Calculated properties

r2SCAN+D3(BJ) run on ordered KTe0.5Se1.5 (space group P2_1/c, #14) finished: computed width of the largest electronic gap close to EF = 2.072 eV, computed energy separation between the highest filled and lowest empty states = 2.072 eV
HSE06 hybrid DFT run on ordered CdS0.25Te0.75 (space group P-4m2, #115), neutral S-on-Te antisite defect (site 1 of 2), supercell of 32 atoms finished: computed width of the largest electronic gap close to EF = 1.346 eV, computed energy separation between the highest filled and lowest empty states = 1.346 eV
HISS run on Rb2KTeH (space group P4/mmm) finished: computed width of the largest electronic gap close to EF = 3.481 eV, computed energy separation between the highest filled and lowest empty states = 3.481 eV
HSE06 hybrid DFT run on Ga4Al3P7 (space group Imm2, #44), Ge-for-Ga substitution (site 1 of 2), sublattice concentration 1/8 finished: computed width of the largest electronic gap close to EF = 1.752 eV, computed energy separation between the highest filled and lowest empty states = 0.000 eV